cubic strontium difluoride (111) surface, film thickness 13.5 Å
functional: HSE06@PBE
calculated bandgap energy: 8.34 eV

hexagonal Ga₂SeS (#187), neutral missing gallium atom (next to 1 Ga and 3 S), 32-atom simulation cell, with respect to the elemental phases
functional: PET-OMat-S+D3(BJ) (machine-learned potential)
E_form: 2.99 eV

tetragonal Fe₄Co (#87)
functional: PBE
total magnetic moment per atom: 2.34 Bohr magnetons per atom

InGaPSb (P3m1), Pb substituting for In, 1 in 9
functional: LDA
substitutional energy: 0.84 eV

zircon-type ScPO4 (I41/amd)
functional: PBEsol
E_form: -3.03 eV per atom

ZnHgSSe (R3m), (11-20) surface, 4.1 Å film
functional: PBEsol
calculated minimum direct band gap: 1.732 eV

trigonal In₃P₂As (#156), neutral arsenic-on-indium antisite defect (next to 3 As and 1 P), 24-atom simulation cell, with respect to the elemental phases
functional: PBE
remark: doubtful: it includes the strain energy of another functional's geometry
E_form: 1.60 eV

hexagonal TaMoS₂Se₂ (#187), phosphorus-on-sulfur substitution, on 1 of 8 sublattice sites
functional: r²SCAN+D3(BJ)
electronic DOS in a window of about ±0.4 eV centered on the Fermi energy: 0.397 states/eV per atom

spinel ZnCr2S4 (Fd-3m)
functional: PBE
largest local magnetic moment (spin contribution): 2.893 μ_B

tetragonal PbTiO3 (P4mm), neutral Pb vacancy, under +2% of biaxial strain in the (001) plane, 40-atom cell, from the pure elements
functional: optB88-vdW
remark: doubtful: it includes the strain energy of another functional's geometry
E_form: 4.81 eV

WSSe (P-3m1), sheet, 2 layers
functional: LDA
cleavage energy Ecl: 0.21 J/m²

Ga2ScAl3B2N8 (Cm)
functional: PBE
average distance d_avg from Al to the 4 nearest atoms: 1.920 Å
average distance d_avg from Sc to the 4 nearest atoms: 2.075 Å

monoclinic Pb₅HfTi₄O₁₅ (#8), neutral titanium-on-lead antisite defect (site 2 of 5), periodic cell with 25 atoms
functional: r²SCAN
mean outward displacement of first-shell atoms from the defect site: -0.063 Å
maximum displacement of a host atom from its unrelaxed position: 0.521 Å

trigonal SnSi₅ (112̄0) surface (#156), 4.0 Å thick hydrogen-passivated film
functional: LDA
ionization potential: 5.17 eV

CaCd2As2 (P-3m1), (11-20) surface, 6.7 Å film
functional: PBE0@PBE
calculated minimum direct band gap: 1.341 eV

hexagonal NaAuTe (#194), iodine-on-tellurium substitution, on 1 of 8 sublattice sites
functional: PBE
calculated gap between the highest occupied and lowest unoccupied levels: 0.000 eV

ScAl3O6 (P-3m1), (10-10) surface, 8.2 Å film
functional: PBEsol
conduction band minimum below the vacuum level: 3.26 eV

rhombohedral Bi₂Te₂Se (#166), two-dimensional (2D) nanosheet, 1-layer-thick film
functional: r²SCAN+D3(BJ)
ionization potential: 5.58 eV

H₂FeO₂, cobalt-on-iron substitution in a sheet, on 1 of 7 sublattice sites
functional: r²SCAN
lattice parameter a: 3.188 Å
geometric thickness (center to center of the outermost atoms): 4.035 Å
avg. dopant–NN distance (6 neighbors): 2.128 Å

rhombohedral LiNbS₃ (#148)
functional: PBEsol
E_form: -1.04 eV per atom

trigonal GaAlB₂N₄ (112̄0) surface (#156), film thickness 4.3 Å
functional: PBEsol
average nearest-neighbor distance: 1.579 Å
film thickness (nucleus to nucleus): 3.127 Å
shortest interatomic distance: 1.424 Å

trigonal Tl₂CO (#156)
functional: PBEsol
electronic DOS in a window of about ±0.4 eV centered on the Fermi energy: 0.208 states/eV per atom

rhombohedral HfZr₄Se₁₀ (#166)
functional: PBEsol
E_form: -1.09 eV per atom

orthorhombic Cd₃SSe₂ (#44)
functional: MACE-MPA-0 (machine-learned potential)
E_form: -0.64 eV per atom